Simulation summary

Compound	Space group	Case	Functional	Remark	Result
ordered Hg0.5Zn0.5SiP2(101)	I-4	-	r²SCAN	may be polar	γ_surf 1.0 J m-2
SnGa2LiSb	R3m	temperature: 300	Boltzmann equation in PET-MAD, on a structure that the potential relaxed and DFT didn't	-	relative weight of the Wigner coherence term in κ_lat at 300 K (BTE with an ML interatomic potential) 0.76 %; proportion of heat-carrying phonon scattering due to 4-phonon interactions at 300 K (Peierls-Boltzmann equation, machine-learning force field) 13.1 %; κ-weighted median phonon MFP (MLIP, BTE, 300 K) 68.8 nm; 300 K lattice thermal conductivity (LTC) along a from the Peierls–Boltzmann equation using a machine-learned potential 9.56 W/mK; lattice thermal conductivity along the b axis at 300 K from the Boltzmann transport equation with a machine-learning potential 9.56 W/mK; lattice contribution to the c-axis thermal conductivity at 300 K from Boltzmann transport theory with a machine learning potential (MLP) 7.38 W/mK